Computed values

formula  symmetry  case  method  remark  result
WPt6Cu  P4/mmm  Au substituting for Cu, 1 in 4  OFR2  doubtful: it includes the strain energy of another functional's geometry  substitution energy E_sub 0.60 eV
PtCo3Rh2Al6  #38  -  HSE06  doubtful: it includes the strain energy of another functional's geometry  mixing enthalpy with respect to Cmmm PtCo5Al6 and Cmmm PtRh5Al6 -39.08 meV per atom